We ran r2SCAN+rVV10 on C18H15F4IrNO (P-1) and found that its occupation n_2p per N atom is 3.5, its centroid of the occupied N 2p PDOS (E_VBM = 0) is -4.53 eV, its occupation n_1s per H atom is 0.7, its centroid of the occupied H 1s PDOS (E_VBM = 0) is -5.82 eV, its occupation n_5d per Ir atom is 7.5 and its centroid of the occupied Ir 5d PDOS (E_VBM = 0) is -3.07 eV.

When Ba2TaO5 (Pnma, no. 62) is calculated with DFT (r2SCAN), the occupation n_5p per Ba atom is 5.9, the centroid of the occupied Ba 5p PDOS (E_VBM = 0) is -10.39 eV, the occupation n_5d per Ta atom is 2.5, the centroid of the occupied Ta 5d PDOS (E_VBM = 0) is -2.88 eV, the occupation n_2p per O atom is 5.0 and the centroid of the occupied O 2p PDOS (E_VBM = 0) is -1.64 eV.